Q: What does r²SCAN give for He trapped at a vacancy of Al in Ni3Al (space group Pm-3m) (remark: not checked against measurements; run without spin, though r2SCAN would give the crystal moments)?
A: The log10 of the vacancy concentration per host atom required to trap 50% of the He at 100 °C is -36.9, the log10 of the vacancy concentration per host atom required to trap 50% of the He at 400 °C is -20.4 and the log10 of the vacancy concentration per host atom required to trap 50% of the He at 800 °C is -12.8.

Q: What does RPBE on rescaled r²SCAN geometries give for He trapped at a vacancy of Ta in TaN (space group P-62m) (the lowest of the inequivalent Ta sites) (remark: not checked against measurements)?
A: The log10 of the vacancy concentration per host atom required to trap 50% of the He at 100 °C is -52.8, the log10 of the vacancy concentration per host atom required to trap 50% of the He at 400 °C is -29.3 and the log10 of the vacancy concentration per host atom required to trap 50% of the He at 800 °C is -18.4.

Task: estimate the r²SCAN result for He trapped at a vacancy of Ru in Ru2Al3 (space group I4/mmm) (remark: not checked against measurements).
Answer: log10 of the vacancy concentration per host atom required to trap 50% of the He at 100 °C -38.0, log10 of the vacancy concentration per host atom required to trap 50% of the He at 400 °C -21.3 and log10 of the vacancy concentration per host atom required to trap 50% of the He at 800 °C -13.5